Computed values

compound  space group  case  method  remark  result
cubic germanium  Fd-3m, No. 227  shear displacement of 1/2[1-10] across the (111) slip plane, shuffle-type slip, interplanar direction compressed by 3%, energy counted with the work against the fixed normal stress  r2SCAN meta-GGA  not checked against measurements  unstable stacking fault energy (relaxed only along the normal) 1566 mJ/m²; fraction of the slip at the energy's maximum (relaxed only along the normal) 0.5; greatest restoring stress (relaxed only along the normal) 13.63 GPa
bare Ru(0001)  -  reaction MoO2Cl2 → MoOCl2* + O* at a full inhibitor layer of acetic acid (bound by AcOH → C2H3O2* + ½ H2; 7.6 per nm²), less one molecule per cell,, 1.57 nm² cell  optB88-vdW//r2SCAN+rVV10  not checked against measurements; an unconfirmed saddle; the adsorbed precursor is ionized, so this holds only at about one per cell  activation barrier (from the adsorbed state) 0.71 eV
a-InGaZnO<sub>4</sub> (cooling rate 270 K/ps)  -  O atom (bonded to 1 In and 2 Ga at 1.80 to 2.24 Å), undefected host, quenched structure no. 2  r2SCAN meta-GGA  such values missed their lab check; a learned potential made the glass  quadrupole coupling C_Q of ¹⁷O 5.16 MHz; field-gradient asymmetry η 0.69
a free-standing (100) film of 8 cation layers cut from tetragonal (P42/nmc) HfO2  -  indexed on a 3.6 × 3.6 × 5.2 Å cell, at -3% biaxial strain, bare  r2SCAN+rVV10  not checked against measurements; the film left that phase as it relaxed, and what it became depends on the search  spacing between cation layers 1 and 2 (counted from the surface, mean of both faces) 1.839 Å; spacing between cation layers 2 and 3 (counted from the surface, mean of both faces) 2.007 Å; spacing between cation layers 3 and 4 (counted from the surface, mean of both faces) 2.011 Å; spacing between cation layers 4 and 5 (counted from the surface, mean of both faces) 1.969 Å